First-principles data

Formula; Symmetry; Method; Result; measured
SiI2; P-3m1; r2SCAN+rVV10; "electron effective mass for density of states calculations 0.43 m_0; m*e along the lightest axis 0.25 m_0; electron effective mass in the heaviest direction 1.66 m_0; energy separation to the next conduction band at the CBM 0.42 eV; hole density-of-states effective mass 4.70 m_0; hole effective mass in the lightest direction 0.89 m_0"; -
CsCrTe2; R-3m; DFT (r2SCAN); "electron effective mass for density of states calculations 3.24 m_0; m*e along the lightest axis 0.52 m_0; electron effective mass in the heaviest direction 36.31 m_0; energy separation to the next conduction band at the CBM 0.83 eV; hole density-of-states effective mass 1.84 m_0; hole effective mass in the lightest direction 0.60 m_0"; -
Li6CaPb2O6; R-3; DFT (r2SCAN); "electron effective mass for density of states calculations 4.59 m_0; m*e along the lightest axis 0.87 m_0; electron effective mass in the heaviest direction 2.88 m_0; energy separation to the next conduction band at the CBM 1.46 eV; hole density-of-states effective mass 14.65 m_0; hole effective mass in the lightest direction 4.44 m_0"; -
CaZn2O3; Cmc21; DFT (r2SCAN); "electron effective mass for density of states calculations 0.339 m_0; m*e along the lightest axis 0.34 m_0; electron effective mass in the heaviest direction 0.351 m_0; energy separation to the next conduction band at the CBM 3.20 eV; hole density-of-states effective mass 2.872 m_0; hole effective mass in the lightest direction 1.373 m_0"; -
Hg2TeO3; Pma2; r2SCAN+rVV10; "electron effective mass for density of states calculations 0.64 m_0; m*e along the lightest axis 0.55 m_0; electron effective mass in the heaviest direction 0.92 m_0; energy separation to the next conduction band at the CBM 0.27 eV; hole density-of-states effective mass 1.15 m_0; hole effective mass in the lightest direction 0.48 m_0"; -
SbBr3; R3; r2SCAN+D3; "electron effective mass for density of states calculations 2.806 m_0; m*e along the lightest axis 0.733 m_0; electron effective mass in the heaviest direction 1.392 m_0; energy separation to the next conduction band at the CBM 0.02 eV; hole density-of-states effective mass 1.416 m_0; hole effective mass in the lightest direction 1.33 m_0"; -
SrCd2As2; P-3m1; r2SCAN+rVV10; "electron effective mass for density of states calculations 0.09 m_0; m*e along the lightest axis 0.07 m_0; electron effective mass in the heaviest direction 0.20 m_0; energy separation to the next conduction band at the CBM 0.26 eV; hole density-of-states effective mass 0.69 m_0; hole effective mass in the lightest direction 0.30 m_0"; -
PbGe2O5; C2/c; DFT (r2SCAN); "electron effective mass for density of states calculations 1.35 m_0; m*e along the lightest axis 0.70 m_0; electron effective mass in the heaviest direction 2.55 m_0; energy separation to the next conduction band at the CBM 1.32 eV; hole density-of-states effective mass 1.66 m_0; hole effective mass in the lightest direction 0.87 m_0"; -
RbSn2IBr4; I4/mcm; r2SCAN+rVV10; "electron effective mass for density of states calculations 0.96 m_0; m*e along the lightest axis 0.18 m_0; energy separation to the next conduction band at the CBM 0.97 eV; hole density-of-states effective mass 3.28 m_0; hole effective mass in the lightest direction 1.18 m_0; largest principal effective mass of holes 2.31 m_0"; -
cubic perovskite PbGeO3; -; DFT (r2SCAN); "electron effective mass for density of states calculations 0.18 m_0; m*e along the lightest axis 0.18 m_0; electron effective mass in the heaviest direction 0.18 m_0; energy separation to the next conduction band at the CBM 5.00 eV; hole density-of-states effective mass 2.23 m_0; hole effective mass in the lightest direction 0.62 m_0"; -
Sr3SnS4; R3m; DFT (r2SCAN); "electron effective mass for density of states calculations 0.89 m_0; m*e along the lightest axis 0.43 m_0; electron effective mass in the heaviest direction 0.49 m_0; energy separation to the next conduction band at the CBM 0.09 eV; hole density-of-states effective mass 0.22 m_0; hole effective mass in the lightest direction 0.20 m_0"; -
Bi3IBr; C2/m; r2SCAN+rVV10; "electron effective mass for density of states calculations 0.41 m_0; m*e along the lightest axis 0.13 m_0; electron effective mass in the heaviest direction 0.47 m_0; energy separation to the next conduction band at the CBM 0.42 eV; hole density-of-states effective mass 1.46 m_0; hole effective mass in the lightest direction 0.82 m_0"; -
Ba2CdSi2O7; P-421m; DFT (r2SCAN); "electron effective mass for density of states calculations 0.49 m_0; m*e along the lightest axis 0.45 m_0; electron effective mass in the heaviest direction 0.60 m_0; energy separation to the next conduction band at the CBM 1.74 eV; hole density-of-states effective mass 2.94 m_0; hole effective mass in the lightest direction 1.62 m_0"; -
Ca2NI; R-3m; r2SCAN+rVV10; "electron effective mass for density of states calculations 1.396 m_0; m*e along the lightest axis 0.54 m_0; electron effective mass in the heaviest direction 0.643 m_0; energy separation to the next conduction band at the CBM 0.91 eV; hole density-of-states effective mass 5.152 m_0; hole effective mass in the lightest direction 3.221 m_0"; -
SrSnS2; Pm; DFT (r2SCAN); "electron effective mass for density of states calculations 0.22 m_0; m*e along the lightest axis 0.08 m_0; electron effective mass in the heaviest direction 0.79 m_0; energy separation to the next conduction band at the CBM 0.68 eV; hole density-of-states effective mass 0.10 m_0; hole effective mass in the lightest direction 0.07 m_0"; -
MnThSe3; Cmcm; DFT (r2SCAN); "electron effective mass for density of states calculations 1.23 m_0; m*e along the lightest axis 1.04 m_0; electron effective mass in the heaviest direction 1.39 m_0; energy separation to the next conduction band at the CBM 0.67 eV; hole density-of-states effective mass 0.61 m_0; hole effective mass in the lightest direction 0.24 m_0"; -
MgSn(BO3)2; R-3; DFT (r2SCAN); "electron effective mass for density of states calculations 0.75 m_0; m*e along the lightest axis 0.58 m_0; electron effective mass in the heaviest direction 1.39 m_0; energy separation to the next conduction band at the CBM 2.77 eV; hole density-of-states effective mass 12.60 m_0; hole effective mass in the lightest direction 2.52 m_0"; -
AgAsS; Pnma; r2SCAN+D4; "electron effective mass for density of states calculations 0.67 m_0; smallest splitting between the lowest and next conduction bands near the conduction band minimum 0.15 eV; m*e along the lightest axis 0.12 m_0; electron effective mass in the heaviest direction 1.10 m_0; energy separation to the next conduction band at the CBM 0.37 eV; hole density-of-states effective mass 0.41 m_0"; -
Fe2Se3; Imm2; DFT (r2SCAN); "electron effective mass for density of states calculations 7.996 m_0; m*e along the lightest axis 0.996 m_0; electron effective mass in the heaviest direction 7.262 m_0; energy separation to the next conduction band at the CBM 0.40 eV; hole density-of-states effective mass 3.353 m_0; hole effective mass in the lightest direction 0.809 m_0"; -
NbS2Br2; P-1; r2SCAN+D4; "electron effective mass for density of states calculations 3.02 m_0; smallest splitting between the lowest and next conduction bands near the conduction band minimum 0.42 eV; m*e along the lightest axis 0.74 m_0; electron effective mass in the heaviest direction 17.59 m_0; energy separation to the next conduction band at the CBM 0.61 eV; hole density-of-states effective mass 5.22 m_0"; -
NaNbO2; P-6m2; DFT (r2SCAN); "electron effective mass for density of states calculations 4.13 m_0; m*e along the lightest axis 0.99 m_0; electron effective mass in the heaviest direction 1.70 m_0; energy separation to the next conduction band at the CBM 0.38 eV; hole density-of-states effective mass 0.74 m_0; hole effective mass in the lightest direction 0.65 m_0"; -
LuI2Br; P-1; r2SCAN+rVV10; "electron effective mass for density of states calculations 3.25 m_0; m*e along the lightest axis 0.78 m_0; electron effective mass in the heaviest direction 10.16 m_0; energy separation to the next conduction band at the CBM 0.37 eV; hole density-of-states effective mass 2.85 m_0; hole effective mass in the lightest direction 1.20 m_0"; -
cubic BiF3; -; DFT (r2SCAN); "electron effective mass for density of states calculations 1.97 m_0; m*e along the lightest axis 0.58 m_0; electron effective mass in the heaviest direction 0.58 m_0; energy separation to the next conduction band at the CBM 2.61 eV; hole density-of-states effective mass 6.80 m_0; hole effective mass in the lightest direction 2.07 m_0"; -
W2Se3S; P-6m2; r2SCAN+D4; "electron effective mass for density of states calculations 2.49 m_0; smallest splitting between the lowest and next conduction bands near the conduction band minimum 0.00 eV; m*e along the lightest axis 0.56 m_0; electron effective mass in the heaviest direction 4.89 m_0; energy separation to the next conduction band at the CBM 0.40 eV; hole density-of-states effective mass 1.18 m_0"; -
NbHS2; P63/mmc; r2SCAN+D4; "electron effective mass for density of states calculations 2.50 m_0; smallest splitting between the lowest and next conduction bands near the conduction band minimum 0.26 eV; m*e along the lightest axis 0.72 m_0; electron effective mass in the heaviest direction 0.83 m_0; energy separation to the next conduction band at the CBM 0.44 eV; hole density-of-states effective mass 3.22 m_0"; -
PbS; C2/m; DFT (r2SCAN); "electron effective mass for density of states calculations 0.78 m_0; m*e along the lightest axis 0.32 m_0; electron effective mass in the heaviest direction 0.52 m_0; energy separation to the next conduction band at the CBM 0.35 eV; hole density-of-states effective mass 1.31 m_0; hole effective mass in the lightest direction 0.23 m_0"; PbS (Fm-3m): electron mass = 0.16 m_e (300 K, n-type, 1-17e17 cm-3, apparent Faraday mass assuming spherical energy surfaces, Faraday rotation), hole mass = 0.1 m_e (approximate)
Mn2SnS4; Cmmm; DFT (r2SCAN); "electron effective mass for density of states calculations 0.53 m_0; m*e along the lightest axis 0.38 m_0; electron effective mass in the heaviest direction 0.60 m_0; energy separation to the next conduction band at the CBM 1.75 eV; hole density-of-states effective mass 0.95 m_0; hole effective mass in the lightest direction 0.35 m_0"; -
Mg2PtTe2I4; P-3m1; DFT (r2SCAN); "electron effective mass for density of states calculations 2.69 m_0; m*e along the lightest axis 0.35 m_0; energy separation to the next conduction band at the CBM 1.02 eV; density-of-states mass md* for holes calculated with r2SCAN 5.08 m_0; hole effective mass in the lightest direction 0.77 m_0; largest principal effective mass of holes 26.44 m_0"; -
ilmenite TiSnO3; -; r2SCAN+rVV10; "electron effective mass for density of states calculations 8.99 m_0; m*e along the lightest axis 1.72 m_0; electron effective mass in the heaviest direction 1.95 m_0; energy separation to the next conduction band at the CBM 0.37 eV; hole density-of-states effective mass 0.46 m_0; hole effective mass in the lightest direction 0.39 m_0"; -
Tl4Ba3S5; P-3m1; r2SCAN+rVV10; "electron effective mass for density of states calculations 1.90 m_0; m*e along the lightest axis 0.59 m_0; electron effective mass in the heaviest direction 2.98 m_0; energy separation to the next conduction band at the CBM 0.20 eV; hole density-of-states effective mass 0.84 m_0; hole effective mass in the lightest direction 0.59 m_0"; -
SrHfN2; P63/mmc; r2SCAN+rVV10; "electron effective mass for density of states calculations 0.78 m_0; m*e along the lightest axis 0.25 m_0; electron effective mass in the heaviest direction 0.37 m_0; energy separation to the next conduction band at the CBM 1.90 eV; hole density-of-states effective mass 1.42 m_0; hole effective mass in the lightest direction 0.32 m_0"; -
Li5SbO5; C2/m; DFT (r2SCAN); "electron effective mass for density of states calculations 0.56 m_0; m*e along the lightest axis 0.50 m_0; electron effective mass in the heaviest direction 0.72 m_0; energy separation to the next conduction band at the CBM 2.20 eV; hole density-of-states effective mass 3.77 m_0; hole effective mass in the lightest direction 0.93 m_0"; -